DFT results

T′-phase CuLa2O4 by PBEsol+U → highest polar LO phonon frequency 538 1/cm
Ba3CaGe2O6 (space group P-3m1) by r2SCAN (remark: has imaginary modes) → highest polar LO phonon frequency 708 1/cm
B3BiNiO7 (space group Aem2) by r2SCAN+U and HSE06 → highest polar LO phonon frequency 1316 1/cm
BaP3 (space group C2/m) by r2SCAN and r2SCAN+rVV10 → highest polar LO phonon frequency 434 1/cm
K3Ho(PO4)2 (space group P21/m) by r2SCAN → highest polar LO phonon frequency 1133 1/cm
Al2F9V (space group P-3m1) by r2SCAN+U and HSE06 → highest polar LO phonon frequency 786 1/cm
PS4Sc (space group P-1) by r2SCAN and r2SCAN+rVV10 → highest polar LO phonon frequency 628 1/cm
monoclinic AlNbO4 (space group C2/m) by r2SCAN → highest polar LO phonon frequency 1041 1/cm
Au5O2Rb7 (space group Immm) by r2SCAN → highest polar LO phonon frequency 553 1/cm
MgTiTeO6 (space group P-31c) by r2SCAN → highest polar LO phonon frequency 760 1/cm
MoO3Sr (space group P-1) by r2SCAN+U and HSE06 → highest polar LO phonon frequency 716 1/cm
2H delafossite CuFeO2 by r2SCAN+U and HSE06 → highest polar LO phonon frequency 706 1/cm
Ga3O7P (space group R3m) by r2SCAN → highest polar LO phonon frequency 1207 1/cm
C-type O7Si2Tm2 by r2SCAN → highest polar LO phonon frequency 1166 1/cm
C4H4CuN4O6 (space group Pmna) by r2SCAN+rVV10 and HSE06 → highest polar LO phonon frequency 3215 1/cm
BaSb2B4O12 (space group C2/c) by r2SCAN → highest polar LO phonon frequency 1463 1/cm
B6Mg4O12S (space group I-43m) by r2SCAN → highest polar LO phonon frequency 1157 1/cm
SrMg2FeH8 (space group P-3m1) by r2SCAN → highest polar LO phonon frequency 1862 1/cm
Cl2NbSe2 (space group P-1) by r2SCAN and r2SCAN+rVV10 → highest polar LO phonon frequency 355 1/cm
C12H18Mn3N4O18 (space group P-1) by r2SCAN+U+rVV10 and HSE06 → highest polar LO phonon frequency 3581 1/cm
NaO2Pr (space group I4_1/amd) by r2SCAN → highest polar LO phonon frequency 568 1/cm
MgMnO2 (space group R-3m) by r2SCAN+U and HSE06 → highest polar LO phonon frequency 652 1/cm
CdCrF6 (space group R-3) by r2SCAN+U and HSE06 → highest polar LO phonon frequency 714 1/cm
Co(HSeO3)2·2H2O (space group P2_1/c) by r2SCAN+U+rVV10 and HSE06 → highest polar LO phonon frequency 3549 1/cm
AgH3C5O3S (space group P-1) by r2SCAN → highest polar LO phonon frequency 3240 1/cm
AlAsGeSr2 (space group P2_1/m) by r2SCAN and r2SCAN+rVV10 → highest polar LO phonon frequency 411 1/cm
IN3Rb2 (space group P4/mbm) by r2SCAN and r2SCAN+rVV10 → highest polar LO phonon frequency 2129 1/cm
EuO4V (space group I4_1/amd) by r2SCAN and HSE06 → highest polar LO phonon frequency 1005 1/cm
MgSb4Se7 (space group P-3m1) by r2SCAN and r2SCAN+rVV10 → highest polar LO phonon frequency 280 1/cm
srebrodolskite (Ca2Fe2O5) by r2SCAN+U and HSE06 → highest polar LO phonon frequency 747 1/cm
SbAsO4 (space group P21/m) by r2SCAN and r2SCAN+rVV10 → highest polar LO phonon frequency 944 1/cm
GaInO6W (space group P-31c) by r2SCAN → highest polar LO phonon frequency 761 1/cm